DFT results

crystal; system; method; remark; thermochemical threshold energy at 0 K [eV]
electron-induced dipolar dissociation of gaseous MoO(NH2) into MoO⁺ and NH2⁻; -; r2SCAN-D4//ωB97X-D3(BJ); "not checked against measurements; a ground state's spin is unsure"; 11.03
gas-phase dissociative ionization e⁻ + PH2(OSiMe3) → PH2⁺ + OSiMe3 + 2 e⁻; -; B2GP-PLYP-D3(BJ)//ωB97X-D3(BJ); not checked against measurements; 13.77
gas-phase ion-pair formation e⁻ + Pt(acac) → Pt⁺ + acac⁻ + e⁻; acac: acetylacetonato; ωB97M-V//ωB97X-D3(BJ); "not checked against measurements; far from the other functionals; includes a large, rough spin-orbit shift"; 8.75
dissociative attachment of a free electron to TaO2Cl (gas phase, products TaOCl⁻ and O); -; ωB97M-V//ωB97X-D3(BJ); not checked against measurements; 4.96
reaction SiClBrI2(g) + e⁻ → SiClBrI⁺(g) + I⁻(g) + e⁻; -; B2GP-PLYP-D3(BJ)//ωB97X-D3(BJ); not checked against measurements; 7.51
gas-phase dissociative ionization e⁻ + InMe2(GeH3) → InMe2⁺ + GeH3 + 2 e⁻; -; CCSD(T)//ωB97X-D3(BJ); not checked against measurements; 8.50
gas-phase dissociative electron attachment e⁻ + CuCl(vtms) → Cu(vtms) + Cl⁻; vtms: vinyltrimethylsilane; ωB97M-V//ωB97X-D3(BJ); not checked against measurements; 1.58
reaction ScFCl2(g) + e⁻ → ScCl2⁺(g) + F(g) + 2e⁻; -; ωB97M-V//ωB97X-D3(BJ); not checked against measurements; 13.85